Simulation summary

- CdSnAs2 in Ama2: HSE (remark: doubtful: it includes the strain energy of another functional's geometry) formation energy -0.2 eV per atom; vs measured: CdSnAs2 (I-42d): formation enthalpy -0.157 eV/atom